Within DFT-r2SCAN, AgPO3 [P21/c] is found to have a mean Bader charge (Ag) of 0.73 e, a mean Bader charge (P) of 3.85 e and a mean Bader charge (O) of -1.53 e.

Within DFT-r2SCAN, thallium mercury indium fluoride (TlHg₂InF₈) [P-1] is found to have a mean Bader charge (Tl) of 0.94 e, a mean Bader charge (Hg) of 1.33 e, a mean Bader charge (In) of 2.19 e and a mean Bader charge (F) of -0.72 e.

Within DFT-r2SCAN, EuAu5 [P6/mmm] is found to have a mean Bader charge (Eu) of 1.49 e and a mean Bader charge (Au) of -0.30 e.

Within r2SCAN+rVV10, Ru(SO4)2 [C2/m] is found to have a mean Bader charge (Ru) of 1.93 e, a mean Bader charge (S) of 3.97 e and a mean Bader charge (O) of -1.23 e.

Within DFT-r2SCAN, intermetallic HfCuGa₅ [P4/mmm] is found to have a mean Bader charge (Hf) of 1.36 e, a mean Bader charge (Cu) of -0.30 e and a mean Bader charge (Ga) of -0.21 e.

Eu₃Rh₂B₂N₃ [I4/mmm] was studied in DFT-r2SCAN, where its mean Bader charge (Eu) equals 1.62 e, its mean Bader charge (Rh) equals -0.43 e, its mean Bader charge (B) equals 0.89 e and its mean Bader charge (N) equals -1.93 e.

Within DFT-r2SCAN, intermetallic PtAuSn₂ [Pmmn] is found to have a mean Bader charge (Pt) of -1.05 e, a mean Bader charge (Au) of -0.58 e and a mean Bader charge (Sn) of 0.81 e.

Within DFT-r2SCAN, barium aluminum silicide (Ba₃Al₂Si₂) [Immm] is found to have a mean Bader charge (Ba) of 1.16 e, a mean Bader charge (Al) of 0.44 e and a mean Bader charge (Si) of -2.18 e.

tin telluride (SnTe) [Pnma] was studied in r2SCAN+rVV10, where its mean Bader charge (Sn) equals 0.65 e and its mean Bader charge (Te) equals -0.65 e.

copper plutonium fluoride (CuPuF₆) [P-1] was studied in r2SCAN+U, where its mean Bader charge (Cu) equals 1.47 e, its mean Bader charge (Pu) equals 2.78 e and its mean Bader charge (F) equals -0.71 e.

ThRhSiH [P4/nmm] was studied in DFT-r2SCAN, where its mean Bader charge (Th) equals 1.88 e, its mean Bader charge (Rh) equals -1.02 e, its mean Bader charge (Si) equals -0.15 e and its mean Bader charge (H) equals -0.71 e.

Within r2SCAN+U, Mn4(PO4)3 [Cc] is found to have a mean Bader charge (Mn) of 1.69 e, a mean Bader charge (P) of 3.87 e and a mean Bader charge (O) of -1.53 e.

Within DFT-r2SCAN, iridium copper boride (Ir₂CuB) [Cmcm] is found to have a mean Bader charge (Ir) of -0.30 e, a mean Bader charge (Cu) of 0.29 e and a mean Bader charge (B) of 0.31 e.

potassium sodium tin phosphide (K₃Na₂SnP₃) [Cmce] was studied in r2SCAN+rVV10, where its mean Bader charge (K) equals 0.76 e, its mean Bader charge (Na) equals 0.79 e, its mean Bader charge (Sn) equals 0.81 e and its mean Bader charge (P) equals -1.56 e.

vanadium nickel silicide (VNiSi) [Pnma] was studied in DFT-r2SCAN, where its mean Bader charge (V) equals 1.07 e, its mean Bader charge (Ni) equals -0.72 e and its mean Bader charge (Si) equals -0.35 e.

Within DFT-r2SCAN, copper gold germanide (Cu₃AuGe) [Cmcm] is found to have a mean Bader charge (Cu) of 0.15 e, a mean Bader charge (Au) of -0.44 e and a mean Bader charge (Ge) of -0.01 e.

Within DFT-r2SCAN, Co6Ga5Ge [Cmmm] is found to have a mean Bader charge (Co) of -0.30 e, a mean Bader charge (Ga) of 0.35 e and a mean Bader charge (Ge) of 0.04 e.

Within r2SCAN+rVV10, C₁₂H₁₃O₉Rb [P-1] is found to have a mean Bader charge (Rb) of 0.92 e, a mean Bader charge (H) of 0.28 e, a mean Bader charge (C) of 0.57 e and a mean Bader charge (O) of -1.26 e.

hafnium ruthenium arsenide (Hf₆RuAs₂) [P-62m] was studied in DFT-r2SCAN, where its mean Bader charge (Hf) equals 1.03 e, its mean Bader charge (Ru) equals -2.42 e and its mean Bader charge (As) equals -1.87 e.

tetragonal CsPb₂Br₅ was studied in r2SCAN+rVV10, where its mean Bader charge (Cs) equals 0.84 e, its mean Bader charge (Pb) equals 1.20 e and its mean Bader charge (Br) equals -0.65 e.

Within DFT-r2SCAN, lanthanum ruthenium silicide (La₃RuSi₂) [Pnma] is found to have a mean Bader charge (La) of 1.28 e, a mean Bader charge (Ru) of -1.18 e and a mean Bader charge (Si) of -1.33 e.

Rb₂Ga₂P₂S₉ [Pmn2₁] was studied in r2SCAN+rVV10, where its mean Bader charge (Rb) equals 0.86 e, its mean Bader charge (Ga) equals 1.29 e, its mean Bader charge (P) equals 1.65 e and its mean Bader charge (S) equals -0.84 e.

Within r2SCAN+rVV10, C₁₀H₉Mo₂N₃O₈ [P-1] is found to have a mean Bader charge (Mo) of 2.79 e, a mean Bader charge (C) of 0.40 e, a mean Bader charge (O) of -1.04 e, a mean Bader charge (N) of -0.95 e and a mean Bader charge (H) of 0.17 e.

intermetallic V₅Ru₄Pt [P4/mmm] was studied in DFT-r2SCAN, where its mean Bader charge (V) equals 1.12 e, its mean Bader charge (Ru) equals -1.10 e and its mean Bader charge (Pt) equals -1.18 e.

ordered ScMg₀.₅Zn₂.₅ [Amm2] was studied in DFT-r2SCAN, where its mean Bader charge (Sc) equals 1.44 e, its mean Bader charge (Mg) equals 1.47 e and its mean Bader charge (Zn) equals -0.87 e.

Zr₃AsN [Cmcm] was studied in DFT-r2SCAN, where its mean Bader charge (Zr) equals 1.28 e, its mean Bader charge (As) equals -1.89 e and its mean Bader charge (N) equals -1.94 e.

cadmium protactinium neptunium oxide (Cd₂PaNpO₈) [Cmmm] was studied in DFT-r2SCAN, where its mean Bader charge (Cd) equals 1.41 e, its mean Bader charge (Pa) equals 2.96 e, its mean Bader charge (Np) equals 2.93 e and its mean Bader charge (O) equals -1.09 e.

Within r2SCAN+rVV10, yttrium zinc selenide (Y₆ZnSe₄) [Cmcm] is found to have a mean Bader charge (Y) of 1.50 e, a mean Bader charge (Zn) of -2.31 e and a mean Bader charge (Se) of -1.67 e.

Within DFT-r2SCAN, Ba3MgRe2N6 [P-3m1] is found to have a mean Bader charge (Ba) of 1.48 e, a mean Bader charge (Mg) of 1.74 e, a mean Bader charge (Re) of 1.33 e and a mean Bader charge (N) of -1.47 e.

Sr2GaTiS5 [Cmc21] was studied in DFT-r2SCAN, where its mean Bader charge (Sr) equals 1.55 e, its mean Bader charge (Ga) equals 1.30 e, its mean Bader charge (Ti) equals 1.70 e and its mean Bader charge (S) equals -1.22 e.

Within r2SCAN+rVV10, C₂₆H₃₇ClO₆SSi [P1] is found to have a mean Bader charge (H) of 0.03 e, a mean Bader charge (Si) of 2.98 e, a mean Bader charge (C) of 0.05 e, a mean Bader charge (O) of -1.28 e, a mean Bader charge (S) of 2.62 e and a mean Bader charge (Cl) of -0.22 e.

intermetallic TaCo₂Ru [P4/mmm] was studied in DFT-r2SCAN, where its mean Bader charge (Ta) equals 1.28 e, its mean Bader charge (Co) equals -0.27 e and its mean Bader charge (Ru) equals -0.73 e.